First-principles data

O vacancy with added H near the interface of amorphous SiO2 on monolayer MoS2, d_int = 1.8 Å (in a-SiO2, from interface #1) | HISS (remark: one site in one model; one charge is only metastable; the passivant doesn't stay bonded at the defect; includes a wider rearrangement of the stack; an unsure charge correction; the same calculation in HSE06 missed its lab check) | defect level (+3/+1) above the valence band edge of monolayer MoS2 -0.76 eV
Mo vacancy (V_Mo) close to the interface between amorphous HfO2 and the underlying monolayer MoS2, 3.1 Å into the 2D MoS2 monolayer from interface 2, 6 S nearest neighbours | r²SCAN+rVV10 (remark: one site in one model; a metastable level in HSE06; the carrier is trapped on other atoms nearby; the same calculation in HSE06 missed its lab check) | defect level (0/-1) above the valence band edge of monolayer MoS2 0.71 eV
O vacancy near the a-Al2O3/monolayer-MoS2 interface, z = 5.2 Å into a-Al2O3 (z = 0 at interface 1), bonding neighbors: 3 Al | HISS (remark: one site in one model; one charge is only metastable; not converged with the cell's size; a lower structure may be missing; the same calculation in HSE06 missed its lab check) | defect level (+2/0) above the valence band edge of monolayer MoS2 3.55 eV